Compound	Space group	Functional	Result
D019 MoIr₃	-	DFT-r2SCAN	percent a-axis strain at 1% volumetric strain 0.35; % change in c per 1% change in cell volume 0.30
Ba₂Cr₃As₂O₂	I4/mmm	DFT-r2SCAN	percent a-axis strain at 1% volumetric strain 0.21; % change in c per 1% change in cell volume 0.58
rhombohedral Ca₃SiO₅	R3m	DFT-r2SCAN	percent a-axis strain at 1% volumetric strain 0.29; % change in c per 1% change in cell volume 0.42
CoNi₇	P-6m2	DFT-r2SCAN	percent a-axis strain at 1% volumetric strain 0.32; % change in c per 1% change in cell volume 0.36
Zr3NiO	Cmcm	DFT-r2SCAN	percent a-axis strain at 1% volumetric strain 0.31; relative change in lattice constant b (%) for a volume expansion of 1% 0.35; % change in c per 1% change in cell volume 0.34
Sr4Bi2O	I4/mmm	r2SCAN+rVV10	percent a-axis strain at 1% volumetric strain 0.31; % change in c per 1% change in cell volume 0.38
Zr₅CuSn₃	P6₃/mcm	DFT-r2SCAN	percent a-axis strain at 1% volumetric strain 0.31; % change in c per 1% change in cell volume 0.38
BaMg2O3	Immm	DFT-r2SCAN	percent a-axis strain at 1% volumetric strain 0.34; relative change in lattice constant b (%) for a volume expansion of 1% 0.27; % change in c per 1% change in cell volume 0.38
HgInAsSe	R3m	r2SCAN+rVV10	percent a-axis strain at 1% volumetric strain 0.36; % change in c per 1% change in cell volume 0.28
Hg₄CdTeSe₄	I-4m2	r2SCAN+rVV10	percent a-axis strain at 1% volumetric strain 0.32; % change in c per 1% change in cell volume 0.37
CsC₄O₂N₂H₃S	C2/m	DFT-r2SCAN	percent a-axis strain at 1% volumetric strain 0.54; relative change in lattice constant b (%) for a volume expansion of 1% 0.06; % change in c per 1% change in cell volume 0.24
RbBaTaS₄	Pnma	r2SCAN+rVV10	percent a-axis strain at 1% volumetric strain 0.25; relative change in lattice constant b (%) for a volume expansion of 1% 0.40; % change in c per 1% change in cell volume 0.35